First-principles data

compound & space group & case & theory & remark & result \\
\hline
zinc-blende AlAs & F-43m & Er on Al's site & r2SCAN & this charge state isn't settled & d$_{min}$(Er–As), q = +1 2.70 angstrom; magnitude of the Er displacement from its lattice site for defect charge +1 0.51 angstrom \\
O-bound tris(dimethylamido)molybdenum fragment from the reaction of Mo(NMe2)4 with surface O-H (byproduct HNMe2) on amorphous Al$_{2}$O$_{3}$ having 7.2 OH per nm² & - & reaction Mo(NMe2)3* + H2 → MoH(NMe2)2* + HNMe2, A = 1.11 nm² per cell & HSE06-D3(BJ)//r²SCAN+rVV10 & not checked against measurements; a structure isn't fully relaxed; one patch of a glass that a learned potential made; the precursor's own reaction is doubtful; the slab has a lower form & reaction energy to the fully separated products, referenced to the separated reactants 0.52 eV \\
t-ZrO$_{2}$:Sr (P42/nmc) with 3.12% Sr on the cation sublattice and 1.56% charge-compensating V_O on the O sublattice & - & epitaxially strained to the (001) plane of the polar phase at -2% biaxial strain, in its own lowest-energy orientation, single Zr$_{31}$SrO$_{63}$ SQS & r2SCAN & not checked against measurements & calculated band gap (counting any defect levels) 4.36 eV \\
gaseous HfI & - & name: hafnium monoiodide & ωB97M-V//ωB97X-D3(BJ) & spin-contaminated & energy change of the cation on relaxation from the neutral geometry -0.07 eV \\